Crystal  Symmetry  System  Functional  Remark  Result
Si(001)-(2×1) with all other surface sites capped by H  -  reaction PH3(g) → PH2* + H* (dissociative adsorption; PH2 goes to the Si atom and H to the Ge atom) at the two atoms of one dimer (bare Si and bare Ge), 2.36 nm² surface cell  r2SCAN+rVV10  not checked against measurements  adsorption energy before reaction (negative if bound) -1.18 eV; reaction energy (from the separated reactants to the product) -2.12 eV
aqueous conversion of [Co(C6H5O7)(OH)(H2O)2]²⁻ (distorted octahedral, quartet, ligand bound by 1 alcohol OH and 2 carboxyl O, protonated at coordinated alcohol O) to [Co(C6H5O7)(OH)(H2O)]²⁻ (trigonal bipyramidal, quartet, ligand bound by 1 alcohol OH and 2 carboxyl O, protonated at coordinated alcohol O)  -  balanced by liquid water; ligand, in any protonation state: citrate  PBE0-D3(BJ)/SMD//B3LYP-D4 with no outer waters  not checked against measurements  standard Gibbs energy change at 25 °C -11.1 kJ/mol
a-HfO2/a-Al2O3 interface with a nearby oxygen vacancy  -  0.9 Å into the amorphous HfO2 from interface 1, total charge +2, reaction: H in the O vacancy + H on a nearby anion → the vacancy + H2  HISS  one path at one site in one model; may include a change elsewhere in the stack; the products have a lower arrangement; not checked against measurements  reverse barrier 0.53 eV; reaction energy (final less initial state) 0.85 eV
low-density non-crystalline InGaZnO4 (mass density 4.75 g/cm³)  -  H atom (neighbours In at 1.74 Å (which has 4 O); nearest O at 2.83 and 2.86 Å) at interstitial H (charge -1; as H on metal; nearest metals In at 1.7 Å, In at 3.0 Å, Ga at 3.2 Å, In at 3.3 Å and Zn at 3.6 Å)  DFT (r2SCAN)  such values missed their lab check, which had only other elements; a learned potential made the glass; usually not the lowest form at this charge  quadrupole coupling C_Q of ²H 0.056 MHz; field-gradient asymmetry η 0.08
monoclinic HfO2  P21/c  In on Hf's site next to a vacancy of O, charge -2, spin 1/2, on the O site with 3 Hf at a mean 2.08 Å, about C1 symmetry, nucleus: In with 3 O at 2.17 to 2.36 Å, part of the defect, 3.06 Å from the atom with the most spin  r2SCAN on HSE06 geometries  the sign means little, as η is near 1  quadrupole coupling eQVzz/h of ¹¹⁵In 220 MHz
single Ti atom on freestanding 1T-TiS2 monolayer with two S vacancies at nearest sites on opposite faces  -  at its adsorption site  r2SCAN+rVV10  this method missed its lab check  distance from the sheet's mid-plane 2.07 Å
amorphous indium gallium zinc oxide (In:Ga:Zn = 5:1:3 in atomic ratio) with interstitial hydrogen  -  -  hybrid DFT (HSE06)  a learned potential made the glass; not checked against measurements; the RPA puts such levels lower in energy; some of its traps are shallow in r2SCAN, and may ionise in a larger cell  standard deviation over sites of the transition level (+1/-1) 0.19 eV; standard deviation over sites of the transition level (+1/-1, after any downhill hop at each charge) 0.21 eV
aqueous cleavage of the Si-O bond of Si((CH2)3NH2)(OH)2-OSiH3 (a cluster model of a low-k film or a silane's monolayer) by HF  -  with 3 extra explicit water molecules and 1 M etchant, via an associative route  ωB97M-V/SMD//B3LYP-D4  this method missed its lab check; the change with temperature is unreliable  Gibbs energy barrier at 80 °C (largest rise from the reactants or any minimum reached first) 55.0 kJ/mol; log10 of the Eyring rate per bond in s⁻¹ (80 °C, 1 mol/L of etchant) 4.7